LAK on r2SCAN geometries run on amorphous InGaZnO4, O atom (neighbours Ga at 1.86 Å (which has 4 O), Zn at 1.91 Å (4 O), Ga at 1.93 Å (5 O); 2.43 Å from the defect) at interstitial H (charge 0; as H on metal; nearest metals Zn at 1.8 Å, Zn at 2.4 Å, Ga at 2.4 Å, In at 2.5 Å and In at 2.9 Å) (remark: a learned potential made the glass; this form is never the stable one in HSE06) finished: integrated s spin density within the atom's PAW sphere = 0.003 electrons, p-orbital spin population in the atom's PAW sphere = 0.083 electrons